K2CuCoCl6 (P-1, #2) | r²SCAN+U | m_e* (DOS): 5.0 m_0 | CB effective density of states at 300 K: 2.8e+20 cm^-3 | gap to the next-higher conduction band in the same spin channel: 1.76 eV | effective mass (holes): 2.8 m_0 | hole density-of-states effective mass: 5.4 m_0 | effective density of states in the valence band at 300 K: 3.1e+20 cm^-3
Rb2PaCl4F2 (C2/m, #12) | r²SCAN+rVV10 | m_e* (DOS): 10 m_0 | CB effective density of states at 300 K: 8.1e+20 cm^-3 | gap to the next-higher conduction band in the same spin channel: 0.01 eV | separation between the spin-up and spin-down conduction band minima: 0.40 eV | hole density-of-states effective mass: 22 m_0 | effective density of states in the valence band at 300 K: 2.6e+21 cm^-3
K2Zn3(SeO3)4 (C2/c) | r2SCAN | m_e* (DOS): 8.5 m_0 | CB effective density of states at 300 K: 6.2e+20 cm^-3 | energy difference between the first and second conduction bands: 0.00 eV | effective mass (holes): 8.4 m_0 | hole density-of-states effective mass: 8.6 m_0 | effective density of states in the valence band at 300 K: 6.4e+20 cm^-3
NdSmGeBr2 (P3m1, #156) | r²SCAN+rVV10 | m_e* (DOS): 0.98 m_0 | CB effective density of states at 300 K: 2.4e+19 cm^-3 | energy difference between the first and second conduction bands: 2.43 eV | effective mass (holes): 1.2 m_0 | hole density-of-states effective mass: 2.4 m_0 | effective density of states in the valence band at 300 K: 9.5e+19 cm^-3
Ba4ZrSe6 (R-3c, #167) | r²SCAN+rVV10 | m_e* (DOS): 6.0 m_0 | CB effective density of states at 300 K: 3.7e+20 cm^-3 | energy difference between the first and second conduction bands: 0.04 eV | effective mass (holes): 2.1 m_0 | hole density-of-states effective mass: 3.4 m_0 | effective density of states in the valence band at 300 K: 1.6e+20 cm^-3
Ce2O3 (P-3m1) | r²SCAN+U | m_e* (DOS): 6.2 m_0 | CB effective density of states at 300 K: 3.9e+20 cm^-3 | gap to the next-higher conduction band in the same spin channel: 0.48 eV | effective mass (holes): 43 m_0 | hole density-of-states effective mass: 38 m_0 | effective density of states in the valence band at 300 K: 5.8e+21 cm^-3
Ag6W3O8(TeO3)4 (C2/c, #15) | r2SCAN | m_e* (DOS): 8.4 m_0 | CB effective density of states at 300 K: 6.1e+20 cm^-3 | energy difference between the first and second conduction bands: 0.00 eV | effective mass (holes): 16 m_0 | hole density-of-states effective mass: 14 m_0 | effective density of states in the valence band at 300 K: 1.4e+21 cm^-3
Fr2PbF6 (P-3m1, #164) | r2SCAN | m_e* (DOS): 0.89 m_0 | CB effective density of states at 300 K: 2.1e+19 cm^-3 | energy difference between the first and second conduction bands: 4.69 eV | effective mass (holes): 14 m_0 | hole density-of-states effective mass: 19 m_0 | effective density of states in the valence band at 300 K: 2.1e+21 cm^-3
SrLa2Se4 (Fd-3m, #227) | r²SCAN+rVV10 | m_e* (DOS): 1.0 m_0 | CB effective density of states at 300 K: 2.6e+19 cm^-3 | energy difference between the first and second conduction bands: 0.00 eV | effective mass (holes): 1.4 m_0 | hole density-of-states effective mass: 6.3 m_0 | effective density of states in the valence band at 300 K: 3.9e+20 cm^-3
CsY(SeO4)2 (P-3, #147) | r2SCAN | m_e* (DOS): 0.64 m_0 | CB effective density of states at 300 K: 1.3e+19 cm^-3 | energy difference between the first and second conduction bands: 1.05 eV | effective mass (holes): 10 m_0 | hole density-of-states effective mass: 17 m_0 | effective density of states in the valence band at 300 K: 1.7e+21 cm^-3
zircon-type ScPO4 | r2SCAN | m_e* (DOS): 18 m_0 | CB effective density of states at 300 K: 1.8e+21 cm^-3 | energy difference between the first and second conduction bands: 0.00 eV | effective mass (holes): 2.6 m_0 | hole density-of-states effective mass: 3.7 m_0 | effective density of states in the valence band at 300 K: 1.8e+20 cm^-3
RbTl2UCl8 (P2/m, #10) | r²SCAN+rVV10 | m_e* (DOS): 8.5 m_0 | CB effective density of states at 300 K: 6.2e+20 cm^-3 | gap to the next-higher conduction band in the same spin channel: 0.00 eV | separation between the spin-up and spin-down conduction band minima: 0.29 eV | effective mass (holes): 8.1 m_0 | hole density-of-states effective mass: 9.7 m_0
Ni3OF5 (P2_1, #4) | r²SCAN+U | m_e* (DOS): 19 m_0 | CB effective density of states at 300 K: 2.1e+21 cm^-3 | gap to the next-higher conduction band in the same spin channel: 2.59 eV | effective mass (holes): 2.4 m_0 | hole density-of-states effective mass: 4.3 m_0 | effective density of states in the valence band at 300 K: 2.2e+20 cm^-3
LiCePo2 (R-3m) | r²SCAN+rVV10 | m_e* (DOS): 20 m_0 | CB effective density of states at 300 K: 2.2e+21 cm^-3 | gap to the next-higher conduction band in the same spin channel: 0.00 eV | hole density-of-states effective mass: 28 m_0 | effective density of states in the valence band at 300 K: 3.7e+21 cm^-3 | separation of the two highest valence bands in the VBM spin channel: 0.30 eV
C28H46Li2N4 (P-1, #2) | r²SCAN+rVV10 | m_e* (DOS): 19 m_0 | CB effective density of states at 300 K: 2e+21 cm^-3 | energy difference between the first and second conduction bands: 0.00 eV | effective mass (holes): 30 m_0 | hole density-of-states effective mass: 12 m_0 | effective density of states in the valence band at 300 K: 1e+21 cm^-3
KLiICl (P3m1, #156) | r²SCAN+rVV10 | m_e* (DOS): 0.40 m_0 | CB effective density of states at 300 K: 6.3e+18 cm^-3 | energy difference between the first and second conduction bands: 1.27 eV | effective mass (holes): 1.9 m_0 | hole density-of-states effective mass: 3.9 m_0 | effective density of states in the valence band at 300 K: 1.9e+20 cm^-3
AcScMoO6 (P312, #149) | r2SCAN | m_e* (DOS): 2.5 m_0 | CB effective density of states at 300 K: 9.8e+19 cm^-3 | energy difference between the first and second conduction bands: 0.20 eV | effective mass (holes): 1.3 m_0 | hole density-of-states effective mass: 1.2 m_0 | effective density of states in the valence band at 300 K: 3.5e+19 cm^-3
Cs2TcH9 (P-62m, #189) | r2SCAN | m_e* (DOS): 3.3 m_0 | CB effective density of states at 300 K: 1.5e+20 cm^-3 | energy difference between the first and second conduction bands: 0.00 eV | effective mass (holes): 18 m_0 | hole density-of-states effective mass: 20 m_0 | effective density of states in the valence band at 300 K: 2.3e+21 cm^-3
Eu3NbO7 (P-1, #2) | r2SCAN | m_e* (DOS): 16 m_0 | CB effective density of states at 300 K: 1.6e+21 cm^-3 | gap to the next-higher conduction band in the same spin channel: 0.00 eV | separation between the spin-up and spin-down conduction band minima: 2.22 eV | effective mass (holes): 11 m_0 | hole density-of-states effective mass: 7.3 m_0
Ba2CoN2 (C2/m, #12) | r2SCAN | m_e* (DOS): 2.0 m_0 | CB effective density of states at 300 K: 7.3e+19 cm^-3 | gap to the next-higher conduction band in the same spin channel: 0.33 eV | effective mass (holes): 2.1 m_0 | hole density-of-states effective mass: 3.3 m_0 | effective density of states in the valence band at 300 K: 1.5e+20 cm^-3
CaCo2(PO4)2 (C2/c, #15) | r²SCAN+U | m_e* (DOS): 11 m_0 | CB effective density of states at 300 K: 9.1e+20 cm^-3 | gap to the next-higher conduction band in the same spin channel: 0.00 eV | separation between the spin-up and spin-down conduction band minima: 0.73 eV | effective mass (holes): 4.2 m_0 | hole density-of-states effective mass: 2.8 m_0
Mn2HfWO8 (Cmmm) | r²SCAN+U | m_e* (DOS): 2.8 m_0 | CB effective density of states at 300 K: 1.2e+20 cm^-3 | gap to the next-higher conduction band in the same spin channel: 0.62 eV | effective mass (holes): 1.5 m_0 | hole density-of-states effective mass: 2.1 m_0 | effective density of states in the valence band at 300 K: 7.6e+19 cm^-3
NaCa2InCl8 (P2/m, #10) | r²SCAN+rVV10 | m_e* (DOS): 1.5 m_0 | CB effective density of states at 300 K: 4.6e+19 cm^-3 | energy difference between the first and second conduction bands: 2.21 eV | effective mass (holes): 6.9 m_0 | hole density-of-states effective mass: 7.0 m_0 | effective density of states in the valence band at 300 K: 4.7e+20 cm^-3
K3Tl3SnO8 (R-3m, #166) | r2SCAN | m_e* (DOS): 0.36 m_0 | CB effective density of states at 300 K: 5.4e+18 cm^-3 | energy difference between the first and second conduction bands: 2.33 eV | effective mass (holes): 2.2 m_0 | hole density-of-states effective mass: 2.5 m_0 | effective density of states in the valence band at 300 K: 9.8e+19 cm^-3
RbLiHgSe2 (I-4m2, #119) | r²SCAN+rVV10 | m_e* (DOS): 0.17 m_0 | CB effective density of states at 300 K: 1.7e+18 cm^-3 | energy difference between the first and second conduction bands: 2.47 eV | effective mass (holes): 0.62 m_0 | hole density-of-states effective mass: 1.0 m_0 | effective density of states in the valence band at 300 K: 2.5e+19 cm^-3
Rb2KNpO5 (Immm, #71) | r2SCAN | m_e* (DOS): 39 m_0 | CB effective density of states at 300 K: 6.2e+21 cm^-3 | energy difference between the first and second conduction bands: 0.63 eV | effective mass (holes): 3.7 m_0 | hole density-of-states effective mass: 5.8 m_0 | effective density of states in the valence band at 300 K: 3.5e+20 cm^-3
Li2SrThSe4 (P2/m, #10) | r²SCAN+rVV10 | m_e* (DOS): 0.85 m_0 | CB effective density of states at 300 K: 2e+19 cm^-3 | energy difference between the first and second conduction bands: 0.91 eV | effective mass (holes): 1.1 m_0 | hole density-of-states effective mass: 2.4 m_0 | effective density of states in the valence band at 300 K: 9.3e+19 cm^-3
CoIrSb6 (C2/m, #12) | r2SCAN | m_e* (DOS): 0.18 m_0 | CB effective density of states at 300 K: 1.9e+18 cm^-3 | energy difference between the first and second conduction bands: 0.02 eV | effective mass (holes): 0.079 m_0 | hole density-of-states effective mass: 0.065 m_0 | effective density of states in the valence band at 300 K: 4.2e+17 cm^-3
Na2Mo3Te3O16 (C2) | r2SCAN | m_e* (DOS): 17 m_0 | CB effective density of states at 300 K: 1.8e+21 cm^-3 | energy difference between the first and second conduction bands: 0.00 eV | effective mass (holes): 1.7 m_0 | hole density-of-states effective mass: 2.2 m_0 | effective density of states in the valence band at 300 K: 8.1e+19 cm^-3
Na3NpF7 (Cm, #8) | r2SCAN | m_e* (DOS): 42 m_0 | CB effective density of states at 300 K: 6.8e+21 cm^-3 | gap to the next-higher conduction band in the same spin channel: 0.00 eV | separation between the spin-up and spin-down conduction band minima: 0.54 eV | hole density-of-states effective mass: 26 m_0 | effective density of states in the valence band at 300 K: 3.3e+21 cm^-3
BaTiNb2O8 (C2/m, #12) | r2SCAN | m_e* (DOS): 2.1 m_0 | CB effective density of states at 300 K: 7.6e+19 cm^-3 | energy difference between the first and second conduction bands: 0.42 eV | effective mass (holes): 3.1 m_0 | hole density-of-states effective mass: 4.3 m_0 | effective density of states in the valence band at 300 K: 2.2e+20 cm^-3
KPb2CuF8 (P-1, #2) | r2SCAN | m_e* (DOS): 10 m_0 | CB effective density of states at 300 K: 8.3e+20 cm^-3 | energy difference between the first and second conduction bands: 4.65 eV | effective mass (holes): 3.3 m_0 | hole density-of-states effective mass: 3.7 m_0 | effective density of states in the valence band at 300 K: 1.8e+20 cm^-3